ωB97M-V run on gas-phase reaction Al(acac)3 + NH3 → Al(NH2)(acac)2 + Hacac, acac: acetylacetonato finished: absolute value of the TS imaginary frequency = 550 cm^-1, length of the N-H bond being cleaved at the first-order saddle point = 1.527 angstrom, length of the Al-O bond being cleaved at the first-order saddle point = 2.283 angstrom, O-H distance of the forming bond at the TS = 1.090 angstrom, Al-N distance of the forming bond at the TS = 1.874 angstrom
PBE0-D3(BJ) run on gas-phase reaction Zr(nPr)Cl3 → ZrHCl3 + propene finished: absolute value of the TS imaginary frequency = 171 cm^-1, length of the C-H bond being cleaved at the first-order saddle point = 1.895 angstrom, length of the Zr-C bond being cleaved at the first-order saddle point = 2.510 angstrom, Zr-H distance of the forming bond at the TS = 1.841 angstrom
PBE0-D3(BJ) run on gas-phase reaction ZrCl3(NiPr2) → ZrCl3(NHiPr) + propene finished: absolute value of the TS imaginary frequency = 1121 cm^-1, length of the C-H bond being cleaved at the first-order saddle point = 1.211 angstrom, length of the N-C bond being cleaved at the first-order saddle point = 2.574 angstrom, N-H distance of the forming bond at the TS = 1.686 angstrom
PBE0-D3(BJ) run on gas-phase reaction Ga(iPr)3 + NH3 → Ga(iPr)2(NH2) + C3H8 finished: absolute value of the TS imaginary frequency = 1508 cm^-1, length of the N-H bond being cleaved at the first-order saddle point = 1.312 angstrom, length of the Ga-C bond being cleaved at the first-order saddle point = 2.273 angstrom, C-H distance of the forming bond at the TS = 1.437 angstrom, Ga-N distance of the forming bond at the TS = 2.012 angstrom
PBE0-D3(BJ) run on gas-phase reaction SnMe3(OiPr) → SnHMe3 + Me2CO finished: absolute value of the TS imaginary frequency = 542 cm^-1, length of the C-H bond being cleaved at the first-order saddle point = 1.409 angstrom, length of the Sn-O bond being cleaved at the first-order saddle point = 2.416 angstrom, Sn-H distance of the forming bond at the TS = 1.899 angstrom
PBE0-D3(BJ) run on gas-phase reaction Sn(iPr)(NMe2)3 + NH3 → Sn(NH2)(NMe2)3 + C3H8 finished: absolute value of the TS imaginary frequency = 1467 cm^-1, length of the N-H bond being cleaved at the first-order saddle point = 1.238 angstrom, length of the Sn-C bond being cleaved at the first-order saddle point = 2.614 angstrom, C-H distance of the forming bond at the TS = 1.462 angstrom, Sn-N distance of the forming bond at the TS = 2.198 angstrom
PBE0-D3(BJ) run on the gas-phase reaction Rh(EtCp)(chd) → Rh(cyclo[CH2CHCHCHCHCH]) + cyclo[C(CH2CH3)CHCH2CHCH], chd: 1,3-cyclohexadiene (remark: a bond opens before this saddle, over an unknown barrier) finished: transition-state imaginary frequency, given as a positive number = 1414 cm^-1, transition-state C–H bond length for the bond being broken = 1.426 angstrom, transition-state Rh–C bond length for the bond being broken = 3.015 angstrom, length of the forming C-H bond in the transition state = 1.343 angstrom
PBE0-D3(BJ) run on gas-phase reaction GaH2Cl → GaH + HCl finished: absolute value of the TS imaginary frequency = 922 cm^-1, length of the Ga-H bond being cleaved at the first-order saddle point = 1.649 angstrom, length of the Ga-Cl bond being cleaved at the first-order saddle point = 2.599 angstrom, Cl-H distance of the forming bond at the TS = 1.653 angstrom
PBE0-D3(BJ) run on gas-phase reaction InH2(SMe) → InH + MeSH finished: absolute value of the TS imaginary frequency = 961 cm^-1, length of the In-H bond being cleaved at the first-order saddle point = 1.751 angstrom, length of the In-S bond being cleaved at the first-order saddle point = 2.681 angstrom, S-H distance of the forming bond at the TS = 1.957 angstrom
PBE0-D3(BJ) run on gas-phase reaction ZnH(vinyl) → Zn + C2H4 finished: absolute value of the TS imaginary frequency = 1110 cm^-1, length of the Zn-H bond being cleaved at the first-order saddle point = 1.762 angstrom, length of the Zn-C bond being cleaved at the first-order saddle point = 1.970 angstrom, C-H distance of the forming bond at the TS = 1.853 angstrom
PBE0-D3(BJ) run on gas-phase reaction cyclo[CH2CH2CH2CH2CH2CH2CHCH] → cyclo[CH2CH2CH2CH2CHCHCHCH] + H2 finished: transition-state imaginary frequency, given as a positive number = 924 cm^-1, transition-state C–H bond length for the bond being broken = 1.691 angstrom, forming H–H bond length in the transition state = 0.888 angstrom
PBE0-D3(BJ) run on gas-phase reaction MoCl4(thf)2 + H2 → MoHCl3(thf)2 + HCl, thf: tetrahydrofuran finished: absolute value of the TS imaginary frequency = 116 cm^-1, d(H-H) of the breaking bond in the transition state = 1.164 angstrom, length of the Mo-Cl bond being cleaved at the first-order saddle point = 3.061 angstrom, Cl-H distance of the forming bond at the TS = 1.401 angstrom, Mo-H distance of the forming bond at the TS = 1.732 angstrom
PBE0-D3(BJ) run on gas-phase reaction InMe2(OiPr) → InHMe2 + Me2CO finished: absolute value of the TS imaginary frequency = 584 cm^-1, length of the C-H bond being cleaved at the first-order saddle point = 1.750 angstrom, length of the In-O bond being cleaved at the first-order saddle point = 2.271 angstrom, In-H distance of the forming bond at the TS = 1.868 angstrom
PBE0-D3(BJ) run on gas-phase reaction Al(N(CH3)2)2(dmap) → Al(CH3N(CH3)CH2CH(CH2)O)(N(CH3)2) + HN(CH3)2, dmap: 1-dimethylamino-2-propoxide finished: transition-state imaginary frequency, given as a positive number = 538 cm^-1, transition-state C–H bond length for the bond being broken = 1.676 angstrom, transition-state Al–N bond length for the bond being broken = 1.983 angstrom, length of the forming N-H bond in the transition state = 1.147 angstrom
PBE0-D3(BJ) run on gas-phase reaction SiH2Cl2 + NH3 → SiH2Cl(NH2) + HCl finished: absolute value of the TS imaginary frequency = 187 cm^-1, length of the N-H bond being cleaved at the first-order saddle point = 1.180 angstrom, length of the Si-Cl bond being cleaved at the first-order saddle point = 3.027 angstrom, Cl-H distance of the forming bond at the TS = 1.661 angstrom, Si-N distance of the forming bond at the TS = 1.813 angstrom
PBE0-D3(BJ) run on gas-phase reaction Ge(NiPr2)4 → Ge(NHiPr)(NiPr2)3 + propene finished: absolute value of the TS imaginary frequency = 882 cm^-1, length of the C-H bond being cleaved at the first-order saddle point = 1.703 angstrom, length of the N-C bond being cleaved at the first-order saddle point = 1.591 angstrom, N-H distance of the forming bond at the TS = 1.136 angstrom